{"compound": "Ti₅W₄", "space_group": "P3̄m1, no. 164", "method": "r²SCAN", "density of states N(E) averaged over approximately E_F ± 0.2 eV [states/eV per atom]": 1.198}
{"compound": "α-Sr2VO4", "space_group": "I4/mmm", "method": "r2SCAN+D3(BJ)-ATM", "density of states N(E) averaged over approximately E_F ± 0.2 eV [states/eV per atom]": 0.275, "spin polarization P close to the Fermi level [%]": 96.40, "maximum local spin moment [μ_B]": 0.853}
{"compound": "rock-salt GaTe", "space_group": "Fm-3m", "system": "-3% uniaxial strain along [111]", "method": "optB88-vdW", "density of states N(E) averaged over approximately E_F ± 0.2 eV [states/eV per atom]": 0.440, "average Fermi velocity [10⁵ m/s]": 10.36, "E_strained − E_unstrained [meV/atom]": 3.859, "applied uniaxial stress (σ > 0 for tension) [GPa]": -1.577}
{"compound": "ZrNbV₄", "space_group": "F4̄3m, no. 216", "system": "-1% axial strain in the [111] direction", "method": "HSE06", "density of states N(E) averaged over approximately E_F ± 0.2 eV [states/eV per atom]": 1.422, "E_strained − E_unstrained [meV/atom]": -0.397, "applied uniaxial stress (σ > 0 for tension) [GPa]": 0.872}
{"compound": "VWS2Te2", "space_group": "P3m1", "method": "HSE06", "density of states N(E) averaged over approximately E_F ± 0.2 eV [states/eV per atom]": 0.085, "spin polarization P close to the Fermi level [%]": 56.95, "maximum local spin moment [μ_B]": 1.196}
{"compound": "In₂NAs", "space_group": "P4̄m2, no. 115", "system": "-2.4% (001) biaxial strain", "method": "r²SCAN", "density of states N(E) averaged over approximately E_F ± 0.2 eV [states/eV per atom]": 0.203, "average Fermi velocity [10⁵ m/s]": 3.179, "E_strained − E_unstrained [meV/atom]": 8.043, "average in-plane stress (tensile positive) [GPa]": -2.418}
{"compound": "Fe₆ZnGe", "space_group": "P4/mmm, no. 123", "system": "+1.6% (001) biaxial strain", "method": "OFR2", "density of states N(E) averaged over approximately E_F ± 0.2 eV [states/eV per atom]": 0.443, "spin polarization P close to the Fermi level [%]": -43.19, "maximum local spin moment [μ_B]": 2.528}
{"compound": "ZrWTi₂Si₄", "space_group": "Pm, no. 6", "method": "optPBE-vdW", "density of states N(E) averaged over approximately E_F ± 0.2 eV [states/eV per atom]": 0.593}
{"compound": "Au₂InSn", "space_group": "I4̄m2, no. 119", "method": "PBEsol", "density of states N(E) averaged over approximately E_F ± 0.2 eV [states/eV per atom]": 0.351, "average Fermi velocity [10⁵ m/s]": 10.12, "isotropically averaged Drude plasma energy [eV]": 7.273, "ħω_p,ab [eV]": 7.418, "intraband plasma energy for polarisation parallel to the c axis [eV]": 6.974, "ρ × λ (directional average) [10⁻¹⁶ Ω m²]": 10.71}
{"compound": "BaRu₂O₆", "space_group": "P3̄1m, no. 162", "system": "cell parameters taken from CaRu₂O₆", "method": "MGGAC", "density of states N(E) averaged over approximately E_F ± 0.2 eV [states/eV per atom]": 0.560}
{"compound": "Ca₂Pd₃Sb", "space_group": "R3̄m, no. 166", "method": "r²SCAN", "density of states N(E) averaged over approximately E_F ± 0.2 eV [states/eV per atom]": 0.466, "isotropically averaged Drude plasma energy [eV]": 4.701, "ħω_p,ab [eV]": 3.910, "intraband plasma energy for polarisation parallel to the c axis [eV]": 5.975, "ρ × λ (directional average) [10⁻¹⁶ Ω m²]": 15.52, "basal-plane resistivity scaling figure of merit (ρ_0λ) [10⁻¹⁶ Ω m²]": 20.05}
{"compound": "SrAg2Al3", "space_group": "P6/mmm", "method": "r²SCAN", "density of states N(E) averaged over approximately E_F ± 0.2 eV [states/eV per atom]": 0.282, "isotropically averaged Drude plasma energy [eV]": 5.366, "ħω_p,ab [eV]": 5.330, "intraband plasma energy for polarisation parallel to the c axis [eV]": 5.439, "ρ × λ (directional average) [10⁻¹⁶ Ω m²]": 16.26, "basal-plane resistivity scaling figure of merit (ρ_0λ) [10⁻¹⁶ Ω m²]": 16.16}
{"compound": "VNi₆Bi", "space_group": "P4/mmm, no. 123", "system": "-2% (001) biaxial strain", "method": "rSCAN", "remark": "doubtful: the average over energy may be far from the value at the Fermi level itself, and can even change the other way", "density of states N(E) averaged over approximately E_F ± 0.2 eV [states/eV per atom]": 0.727}
{"compound": "PdCu₄Sb", "space_group": "F4̄3m, no. 216", "system": "under 12 GPa pressure", "method": "PBEsol", "density of states N(E) averaged over approximately E_F ± 0.2 eV [states/eV per atom]": 0.369}
{"compound": "HfZrCSe", "space_group": "P6̄m2, no. 187", "system": "cell parameters taken from HfZrCS", "method": "WC", "density of states N(E) averaged over approximately E_F ± 0.2 eV [states/eV per atom]": 0.171}
{"compound": "Lu₆AlGaN₂", "space_group": "Fm3̄m, no. 225", "method": "rMS-RPBEl", "remark": "doubtful: the cell isn't fully relaxed", "density of states N(E) averaged over approximately E_F ± 0.2 eV [states/eV per atom]": 0.381}
{"compound": "Ba₂Cu₃S₅", "space_group": "Cmmm, no. 65", "system": "(001)-plane biaxial strain: +3%, cell clamped out of plane", "method": "HSE06", "density of states N(E) averaged over approximately E_F ± 0.2 eV [states/eV per atom]": 0.222, "E_strained − E_unstrained [meV/atom]": 19.24, "average in-plane stress (tensile positive) [GPa]": 3.897}
{"compound": "Pd₃Mg", "space_group": "I4/mmm, no. 139", "method": "r2SCAN-L", "density of states N(E) averaged over approximately E_F ± 0.2 eV [states/eV per atom]": 0.662, "average Fermi velocity [10⁵ m/s]": 2.840}
{"compound": "Zr₂N", "space_group": "R3̄m, no. 166", "method": "OFR2", "density of states N(E) averaged over approximately E_F ± 0.2 eV [states/eV per atom]": 0.706, "average Fermi velocity [10⁵ m/s]": 3.927}
{"compound": "CaNi₂As₂", "space_group": "I4/mmm, no. 139", "system": "cell parameters taken from CaRu₂As₂", "method": "SCAN", "density of states N(E) averaged over approximately E_F ± 0.2 eV [states/eV per atom]": 0.551}
{"compound": "Ag4ZnCuAl2", "space_group": "Cmmm", "system": "on the lattice of Pd4ZnCuAl2", "method": "HSE06", "density of states N(E) averaged over approximately E_F ± 0.2 eV [states/eV per atom]": 0.190}
{"compound": "Ti₃Cd", "space_group": "P6₃/mmc, no. 194", "method": "r2SCAN+SOC", "density of states N(E) averaged over approximately E_F ± 0.2 eV [states/eV per atom]": 1.501}
{"compound": "NbPd₂", "space_group": "Immm, no. 71", "system": "under 6 GPa pressure", "method": "PBEsol", "density of states N(E) averaged over approximately E_F ± 0.2 eV [states/eV per atom]": 0.588, "average Fermi velocity [10⁵ m/s]": 5.781}
{"compound": "Ni₂AuGa", "space_group": "Fm3̄m, no. 225", "method": "r2SCAN+SOC", "density of states N(E) averaged over approximately E_F ± 0.2 eV [states/eV per atom]": 0.557}
{"compound": "YZn₃Ru₂", "space_group": "Cmmm, no. 65", "system": "cell parameters taken from YZn₃Co₂", "method": "LDA", "density of states N(E) averaged over approximately E_F ± 0.2 eV [states/eV per atom]": 0.490}
{"compound": "ZrTiAg₂Si₄", "space_group": "P4mm, no. 99", "method": "LDA (VWN)", "density of states N(E) averaged over approximately E_F ± 0.2 eV [states/eV per atom]": 0.422}
{"compound": "Li₃RhO₄", "space_group": "Cmmm, no. 65", "method": "OFR2", "remark": "not the ground state", "density of states N(E) averaged over approximately E_F ± 0.2 eV [states/eV per atom]": 0.085, "spin polarization P close to the Fermi level [%]": -37.52, "maximum local spin moment [μ_B]": 0.975}
{"compound": "Zr₂Al", "space_group": "I4/mcm, no. 140", "method": "AM05", "density of states N(E) averaged over approximately E_F ± 0.2 eV [states/eV per atom]": 1.121}
{"compound": "WMoSi", "space_group": "Pmmn, no. 59", "method": "HISS+SOC", "density of states N(E) averaged over approximately E_F ± 0.2 eV [states/eV per atom]": 0.272}
{"compound": "HfZrO", "space_group": "P3m1", "system": "+3.6% shear strain between [0001] and [1-100]", "method": "PBEsol", "density of states N(E) averaged over approximately E_F ± 0.2 eV [states/eV per atom]": 0.299, "average Fermi velocity [10⁵ m/s]": 5.077, "isotropically averaged Drude plasma energy [eV]": 4.028, "ρ × λ (directional average) [10⁻¹⁶ Ω m²]": 17.83, "E_strained − E_unstrained [meV/atom]": 6.186, "σ_shear [GPa]": 3.530}
{"compound": "BaAg₃Ge", "space_group": "I4mm, no. 107", "method": "HISS", "density of states N(E) averaged over approximately E_F ± 0.2 eV [states/eV per atom]": 0.312, "Hill-averaged shear modulus G_H [GPa]": 20.32, "Hill-averaged Young's modulus [GPa]": 54.10, "elastic tensor component C11 [GPa]": 113.0, "elastic tensor component C12 [GPa]": 11.69, "elastic tensor component C13 [GPa]": 37.36}
{"compound": "tantalum diphosphide", "space_group": "P6/mmm, no. 191", "method": "MS1", "density of states N(E) averaged over approximately E_F ± 0.2 eV [states/eV per atom]": 0.621, "average Fermi velocity [10⁵ m/s]": 6.673}